{"compound": "cubic ZnTe", "space_group": "F-43m", "system": "APB on (110), with in-plane displacement from the ideal configuration, biaxial strain ε∥ = +2%, fault repeat distance 30 Å", "method": "r2SCAN", "remark": "not checked against measurements", "theoretical band gap reduction [eV]": 0.784, "valence band maximum relative to that of the perfect crystal [eV]": 0.490, "conduction-band-edge shift with respect to the defect-free crystal, ΔE_CBM [eV]": -0.294}
{"compound": "cubic BAs", "space_group": "F-43m", "system": "coherent twin interface on the (111) plane, rotational twin, out-of-plane strain of −3%, with the work done against the resulting stress, held constant, included, one boundary per 35 Å", "method": "HSE06 on r2SCAN geometries", "remark": "not checked against measurements; a shift away from the gap comes only from the repetition", "theoretical band gap reduction [eV]": -0.029, "valence band maximum relative to that of the perfect crystal [eV]": -0.012, "conduction-band-edge shift with respect to the defect-free crystal, ΔE_CBM [eV]": 0.017}
{"compound": "GaAs", "space_group": "P63mc", "system": "prismatic stacking fault on (11-20), with a shift of 1/2[1-101], repeated every 30 Å", "method": "HSE06 on r2SCAN geometries", "remark": "not checked against measurements; a shift away from the gap comes only from the repetition", "theoretical band gap reduction [eV]": 0.030, "valence band maximum relative to that of the perfect crystal [eV]": 0.032, "conduction-band-edge shift with respect to the defect-free crystal, ΔE_CBM [eV]": 0.002}
{"compound": "hexagonal SiC", "space_group": "P63mc", "system": "3SSF(5,3) stacking fault on the (0001) basal plane, 4H polytype, Zhdanov symbol read towards the Si-terminated face, fault-fault separation of 60 Å", "method": "HSE06 on r2SCAN geometries", "theoretical band gap reduction [eV]": 0.586, "valence band maximum relative to that of the perfect crystal [eV]": 0.037, "conduction-band-edge shift with respect to the defect-free crystal, ΔE_CBM [eV]": -0.549, "theoretical energy gap Eg of the pristine crystal (no fault) [eV]": 3.139}
{"compound": "InAs", "space_group": "F-43m", "system": "coherent twin boundary on (111), a rotation twin, under 3% compressive strain along the plane's normal, counting the work against that constant stress, repeated every 34 Å", "method": "HSE06 on r2SCAN geometries", "remark": "not checked against measurements; a shift away from the gap comes only from the repetition", "theoretical band gap reduction [eV]": -0.012, "valence band maximum relative to that of the perfect crystal [eV]": -0.003, "conduction-band-edge shift with respect to the defect-free crystal, ΔE_CBM [eV]": 0.009}
{"compound": "hexagonal InN", "space_group": "P63mc", "system": "I3 (T2) fault on the (0001) plane, spacing between periodic images d = 52 Å", "method": "r2SCAN", "remark": "not checked against measurements", "theoretical band gap reduction [eV]": 0.055, "valence band maximum relative to that of the perfect crystal [eV]": 0.035, "conduction-band-edge shift with respect to the defect-free crystal, ΔE_CBM [eV]": -0.020}
{"compound": "hexagonal BN", "space_group": "P63mc", "system": "(11-20) IDB*, spacing between periodic images d = 30 Å", "method": "HSE06 on r2SCAN geometries", "remark": "not checked against measurements; a shift away from the gap comes only from the repetition", "theoretical band gap reduction [eV]": 0.031, "valence band maximum relative to that of the perfect crystal [eV]": -0.004, "conduction-band-edge shift with respect to the defect-free crystal, ΔE_CBM [eV]": -0.034}
{"compound": "AlSb", "space_group": "F-43m", "system": "coherent twin boundary on (111), a rotation twin, under 3% compressive strain along the plane's normal, counting the work against that constant stress, repeated every 34 Å", "method": "TASK on r2SCAN geometries", "remark": "not checked against measurements; a shift away from the gap comes only from the repetition", "theoretical band gap reduction [eV]": -0.018, "valence band maximum relative to that of the perfect crystal [eV]": -0.003, "conduction-band-edge shift with respect to the defect-free crystal, ΔE_CBM [eV]": 0.015}
{"compound": "hexagonal Si", "space_group": "P63/mmc", "system": "I2 stacking fault on (0001), spacing between periodic images d = 51 Å", "method": "TASK on r2SCAN geometries", "remark": "not checked against measurements; a shift away from the gap comes only from the repetition", "theoretical band gap reduction [eV]": -0.021, "valence band maximum relative to that of the perfect crystal [eV]": -0.020, "conduction-band-edge shift with respect to the defect-free crystal, ΔE_CBM [eV]": 0.001}
{"compound": "InP", "space_group": "P63mc", "system": "extrinsic stacking fault on (0001), repeated every 51 Å", "method": "TASK on r2SCAN geometries", "remark": "not checked against measurements; a shift away from the gap comes only from the repetition", "theoretical band gap reduction [eV]": 0.028, "valence band maximum relative to that of the perfect crystal [eV]": -0.003, "conduction-band-edge shift with respect to the defect-free crystal, ΔE_CBM [eV]": -0.032}
{"compound": "cubic AlAs", "space_group": "F-43m", "system": "APB on (110), one fault every 31 Å, translated parallel to the plane from the ideal position, stretched 3% perpendicular to it at constant stress, mechanical work included", "method": "r2SCAN", "remark": "not checked against measurements", "theoretical band gap reduction [eV]": 0.435, "valence band maximum relative to that of the perfect crystal [eV]": 0.329, "conduction-band-edge shift with respect to the defect-free crystal, ΔE_CBM [eV]": -0.106}
{"compound": "GaP", "space_group": "F-43m", "system": "intrinsic stacking fault on (111), under 2% tensile biaxial strain in the plane, repeated every 44 Å", "method": "r2SCAN", "remark": "not checked against measurements; a shift away from the gap comes only from the repetition", "theoretical band gap reduction [eV]": 0.115, "valence band maximum relative to that of the perfect crystal [eV]": -0.010, "conduction-band-edge shift with respect to the defect-free crystal, ΔE_CBM [eV]": -0.124}
{"compound": "hexagonal CdS", "space_group": "P63mc", "system": "I2 stacking fault on (0001), ε∥ = −2% (biaxial, in-plane, tension positive), repeat distance 48 Å", "method": "HSE06 on r2SCAN geometries", "remark": "not checked against measurements", "theoretical band gap reduction [eV]": 0.013, "valence band maximum relative to that of the perfect crystal [eV]": 0.003, "conduction-band-edge shift with respect to the defect-free crystal, ΔE_CBM [eV]": -0.011, "theoretical energy gap Eg of the pristine crystal (no fault) [eV]": 2.153}
{"compound": "cubic ZnS", "space_group": "F-43m", "system": "coherent twin interface on the (111) plane, twinned by rotation, not reflection, both in-plane axes shortened by 2%, boundary recurring every 34 Å", "method": "HSE06 on r2SCAN geometries", "remark": "not checked against measurements; a shift away from the gap comes only from the repetition", "theoretical band gap reduction [eV]": -0.002, "valence band maximum relative to that of the perfect crystal [eV]": 0.003, "conduction-band-edge shift with respect to the defect-free crystal, ΔE_CBM [eV]": 0.005}
{"compound": "hexagonal Ge", "space_group": "P63/mmc", "system": "I1 stacking fault on (0001), spacing between periodic images d = 50 Å", "method": "HSE06 on r2SCAN geometries", "remark": "a shift away from the gap comes only from the repetition", "theoretical band gap reduction [eV]": -0.018, "valence band maximum relative to that of the perfect crystal [eV]": -0.012, "conduction-band-edge shift with respect to the defect-free crystal, ΔE_CBM [eV]": 0.006}
{"compound": "cubic BeTe", "space_group": "F-43m", "system": "shifted (110) antiphase boundary, rigidly shifted along the boundary plane from the ideal structure, periodicity 30 Å", "method": "r2SCAN", "remark": "not checked against measurements", "theoretical band gap reduction [eV]": 0.108, "valence band maximum relative to that of the perfect crystal [eV]": 0.069, "conduction-band-edge shift with respect to the defect-free crystal, ΔE_CBM [eV]": -0.039}
{"compound": "ZnO", "space_group": "P63mc", "system": "I1 stacking fault on (0001), repeated every 50 Å", "method": "TASK on r2SCAN geometries", "remark": "not checked against measurements", "theoretical band gap reduction [eV]": 0.030, "valence band maximum relative to that of the perfect crystal [eV]": 0.016, "conduction-band-edge shift with respect to the defect-free crystal, ΔE_CBM [eV]": -0.014}
{"compound": "GaN", "space_group": "P63mc", "system": "I1 stacking fault on (0001), under 2% tensile biaxial strain in the plane, repeated every 49 Å", "method": "TASK on r2SCAN geometries", "remark": "not checked against measurements", "theoretical band gap reduction [eV]": 0.030, "valence band maximum relative to that of the perfect crystal [eV]": 0.006, "conduction-band-edge shift with respect to the defect-free crystal, ΔE_CBM [eV]": -0.024}
{"compound": "CdTe", "space_group": "F-43m", "system": "intrinsic stacking fault on (111), under 2% tensile biaxial strain in the plane, repeated every 52 Å", "method": "r2SCAN", "remark": "not checked against measurements; a shift away from the gap comes only from the repetition", "theoretical band gap reduction [eV]": -0.013, "valence band maximum relative to that of the perfect crystal [eV]": -0.006, "conduction-band-edge shift with respect to the defect-free crystal, ΔE_CBM [eV]": 0.008}
{"compound": "hexagonal BeO", "space_group": "P63mc", "system": "I1 stacking fault on (0001), spacing between periodic images d = 50 Å", "method": "r2SCAN", "remark": "not checked against measurements", "theoretical band gap reduction [eV]": 0.019, "valence band maximum relative to that of the perfect crystal [eV]": 0.006, "conduction-band-edge shift with respect to the defect-free crystal, ΔE_CBM [eV]": -0.013}